DFT results

orthorhombic Sr3ZnGa in #63 / r²SCAN+rVV10 / photon-energy span of the hyperbolic band: 0.00 eV / C* (CIE L*C*h): 6 / L*: 82 / CIELAB a*: 5 / b* value: 3 / lowest plasma energy E_p over electric-field directions: 2.53 eV
monoclinic Hf4C3 in #12 / r²SCAN+rVV10 / photon-energy span of the hyperbolic band: 0.00 eV / C* (CIE L*C*h): 2 / L*: 71 / CIELAB a*: 1 / b* value: 2 / lowest plasma energy E_p over electric-field directions: 2.73 eV
orthorhombic Rh2Sn in #62 / r2SCAN meta-GGA / photon-energy span of the hyperbolic band: 0.00 eV / C* (CIE L*C*h): 6 / L*: 80 / CIELAB a*: 2 / b* value: 5 / lowest plasma energy E_p over electric-field directions: 2.17 eV
B19 WIr / r2SCAN meta-GGA / photon-energy span of the hyperbolic band: 0.00 eV / C* (CIE L*C*h): 4 / L*: 76.2 / CIELAB a*: -2 / b* value: -4 / lowest plasma energy E_p over electric-field directions: 6.26 eV
orthorhombic Ca3Zn3Ga2 in #63 / r2SCAN meta-GGA / photon-energy span of the hyperbolic band: 0.00 eV / C* (CIE L*C*h): 6 / L*: 82.2 / CIELAB a*: -1 / b* value: 6 / lowest plasma energy E_p over electric-field directions: 2.51 eV
Nb2CP in P63/mmc / r2SCAN meta-GGA / photon-energy span of the hyperbolic band: 0.00 eV / C* (CIE L*C*h): 4 / L*: 76.1 / CIELAB a*: 2 / b* value: 3 / lowest plasma energy E_p over electric-field directions: 4.99 eV
Bi3Se4 in R-3m / r2SCAN meta-GGA / photon-energy span of the hyperbolic band: 0.00 eV / C* (CIE L*C*h): 7 / L*: 80 / CIELAB a*: -3 / b* value: -6 / lowest plasma energy E_p over electric-field directions: 2.18 eV
monoclinic Sc4SiS2 in #12 / r2SCAN meta-GGA / photon-energy span of the hyperbolic band: 0.00 eV / C* (CIE L*C*h): 8 / L*: 73 / CIELAB a*: 3 / b* value: 8 / lowest plasma energy E_p over electric-field directions: 2.07 eV